Calculated properties

ordered Hf$_{0.25}$Ti$_{0.75}$N (I4/mmm) was studied in r2SCAN, where its net moment equals 0.0 μB per atom. Within HSE06, Mg$_3$WO$_6$ (R-3) is found to have a net moment of 0.0 μB per atom.